Simulation summary

HSE06 gives aluminum-site scandium paired with aluminum-site scandium in Al1 N1 (minimum-energy configuration at every charge state) (remark: its two charges lie on unlike sites or axes; not checked against measurements) a transition level above valence band (0/-1) of 5.21 eV, a pressure coefficient of the transition level's height above the valence band (0/-1) of 16 meV/GPa and a pressure coefficient of the transition level's depth below the conduction band (0/-1) of 27 meV/GPa.
r2SCAN gives F on N's site next to a vacancy of Ga in wurtzite GaN (space group P63mc) (in its lowest form at each charge) (remark: the spin is unsure; not checked against measurements) a transition level above valence band (+1/0) of 0.68 eV, a pressure coefficient of the transition level's height above the valence band (+1/0) of -5 meV/GPa and a pressure coefficient of the transition level's depth below the conduction band (+1/0) of 41 meV/GPa.
HSE06 gives an interstitial oxygen atom in Al8 As7 Sb1 (space group F-43m) (chemically ordered alloy) (remark: a lower state may be missing; may be too deep; a charge may not be stable; this method missed its lab check) a transition level above valence band (0/-1) of 0.38 eV and a transition level below conduction band (0/-1) of 1.28 eV.
r2SCAN gives a gallium-on-arsenic antisite paired with arsenic-site oxygen in As1 Ga1 (minimum-energy configuration at every charge state) (remark: the spin is unsure) a transition level above valence band (+1/0) of 0.10 eV, a pressure coefficient of the transition level's height above the valence band (+1/0) of -5 meV/GPa and a pressure coefficient of the transition level's depth below the conduction band (+1/0) of 116 meV/GPa.
HSE06 + a hydrogenic model with r²SCAN's band mass gives zinc-site scandium in ordered inverse spinel Zn2SnO4 (space group P4122) (Wyckoff 4a site, 6-fold coordinated by O, mean neighbour distance 2.13 Å) (remark: less sure for a partly filled d or f shell; the host's gap may be too narrow; this method missed its lab check) a transition level above valence band (+1/0) of 3.28 eV and a transition level below conduction band (+1/0) of 0.03 eV.
HSE06 gives oxygen-site carbon paired with hafnium-site scandium in monoclinic HfO2 (space group P21/c) (minimum-energy configuration at every charge state) (remark: the spin is unsure; its two charges lie on unlike sites or axes; not checked against measurements) a transition level above valence band (+2/+1) of 3.08 eV, a pressure coefficient of the transition level's height above the valence band (+2/+1) of 13 meV/GPa and a pressure coefficient of the transition level's depth below the conduction band (+2/+1) of -13 meV/GPa.
HSE06 predicts that Sn on Al's site in alpha-Al2O3 (space group R-3c) (net spin 1 μB at charge 0 and 0 μB at charge -1) (remark: one charge is never the lowest (negative U)) has a transition level above valence band (0/-1) of 5.70 eV and a transition level below conduction band (0/-1) of 2.41 eV.
r2SCAN gives a substitutional arsenic atom paired with a substitutional beryllium atom in C (space group Fd-3m) (minimum-energy configuration at every charge state) a transition level above valence band (0/-1) of 1.68 eV, a pressure coefficient of the transition level's height above the valence band (0/-1) of 6 meV/GPa and a pressure coefficient of the transition level's depth below the conduction band (0/-1) of -1 meV/GPa.
DD-RSH-CAM gives Ru on Sc's site in cubic Sc2O3 (space group Ia-3) (on the 8a site with 6 O neighbours at a mean 2.12 Å) (remark: less sure for a partly filled d or f shell; a charge may not be stable; an unsure finite-size correction; the host's gap may be too wide) a transition level above valence band (-4/-5) of 7.14 eV and a transition level below conduction band (-4/-5) of 0.14 eV.
HSE06 gives an interstitial hydrogen atom in Mg1 Se8 Zn7 (space group F-43m) (chemically ordered alloy) (remark: a lower state may be missing; the host's gap may be too narrow) a transition level above valence band (+1/-1) of 1.71 eV and a transition level below conduction band (+1/-1) of 0.79 eV.
r²SCAN with HSE06 band edges + a hydrogenic model with r²SCAN's band mass predicts that phosphorus-site selenium in cubic BP (remark: this method missed its lab check) has a transition level above valence band (+1/0) of 1.91 eV and a transition level below conduction band (+1/0) of 0.06 eV.
r²SCAN with HSE06 band edges predicts that indium-site iridium in In1 N1 (remark: an unsure finite-size correction; spin-orbit coupling matters here, and is left out; less sure for a partly filled d or f shell; a charge may not be stable; this method missed its lab check) has a transition level above valence band (+3/+2) of 0.08 eV and a transition level below conduction band (+3/+2) of 0.60 eV.
HISS gives Bi on Si's site next to Bi on Si's site in diamond cubic Si (space group Fd-3m) (net spin 0 μB at charge +2 and 1 μB at charge +1) (remark: one charge is never the lowest (negative U); the pair isn't bound at some charges; this method missed its lab check) a transition level above valence band (+2/+1) of 1.08 eV and a transition level below conduction band (+2/+1) of 0.34 eV.
r²SCAN with HSE06 band edges gives Bi on Ga's site in luzonite Ga3AlAs4 (space group P-43m) (an ordered alloy) (remark: spin-orbit coupling matters here, and is left out; a charge may not be stable) a transition level above valence band (+2/+1) of 0.27 eV and a transition level below conduction band (+2/+1) of 1.40 eV.
r2SCAN predicts that oxygen-site nitrogen paired with oxygen-site nitrogen in cuprite Cu2O (minimum-energy configuration at every charge state) (remark: the spin is unsure; not checked against measurements) has a transition level above valence band (0/-1) of 0.26 eV, a pressure coefficient of the transition level's height above the valence band (0/-1) of -2 meV/GPa and a pressure coefficient of the transition level's depth below the conduction band (0/-1) of 20 meV/GPa.
r2SCAN gives oxygen-site carbon in hexagonal La2O3 (space group P-3m1) (total magnetization (μB): 2 for q = 0, 1 for q = -1) (remark: this method missed its lab check) a transition level above valence band (0/-1) of 2.30 eV and a transition level below conduction band (0/-1) of 1.92 eV.
r2SCAN gives silicon-site rhenium in 4H-SiC (space group P63mc) (minimum-energy configuration at every charge state) (remark: not checked against measurements) a transition level above valence band (0/-1) of 2.14 eV, a pressure coefficient of the transition level's height above the valence band (0/-1) of 4 meV/GPa and a pressure coefficient of the transition level's depth below the conduction band (0/-1) of -2 meV/GPa.
HISS gives hafnium-site iron in Hf1 O4 Zr1 (space group Pc) (total magnetization (μB): 5 for q = +1, 6 for q = 0) (remark: the same atoms are lower as another defect; the spin is unsure; the host itself traps this carrier about as well; this method missed its lab check) a transition level above valence band (+1/0) of 0.82 eV and a transition level below conduction band (+1/0) of 5.68 eV.
r²SCAN+rVV10 on r²SCAN geometries predicts that an extra Ni atom in amorphous SiOCN with 11% H (mean over cells' lowest sites) (remark: not checked against measurements; the glass is a bond-switching model) has a transition level above valence band (+2/+1) of 0.53 eV, a transition level above valence band (+1/0) of 1.25 eV and a transition level above valence band (0/-1) of 3.62 eV.
r2SCAN predicts that the N dopant at the O site of amorphous Ga-Zn-O with cation ratio Ga:Zn = 1:2 (oxygen position formerly bound to one gallium (1.77 Å) and two zinc atoms (1.90, 1.96 Å)) (remark: a learned potential made the glass; not checked against measurements, and a related check on crystals missed; one site in one model) has a transition level above valence band (+1/-1) of 0.93 eV.
HSE06 gives boron-site rhodium in zinc-blende BAs (remark: less sure for a partly filled d or f shell) a transition level above valence band (+1/0) of 0.60 eV, a transition level below conduction band (+1/0) of 1.22 eV, a transition level above valence band (0/-1) of 1.47 eV and a transition level below conduction band (0/-1) of 0.36 eV.
r²SCAN with HSE06 band edges gives silicon-site copper in Hf1 O4 Si1 (space group I41/amd) (remark: less sure for a partly filled d or f shell; an unsure finite-size correction; the host's gap may be too narrow; this method missed its lab check) a transition level above valence band (-2/-3) of 5.34 eV and a transition level below conduction band (-2/-3) of 1.91 eV.
G₀W₀@r²SCAN + r²SCAN relaxation energies predicts that niobium-site gold in ferroelectric LiNbO3 (remark: spin-orbit coupling matters here, and is left out; less sure for a partly filled d or f shell; the host's gap is unsure; not converged with the cell's size; not checked against measurements) has a transition level above valence band (0/-2) of 2.61 eV.
r²SCAN+rVV10 on r²SCAN geometries gives an extra Ir atom in amorphous GeS2 (mean over cells' lowest sites) (remark: not checked against measurements; a learned potential made the glass; the guest binds to a flaw of the glass in some cells; charge or spin leaves the guest in some cells; a charge between them is left out, as it didn't stay on the guest; inside a band) a transition level above valence band (+3/+1) of -0.48 eV.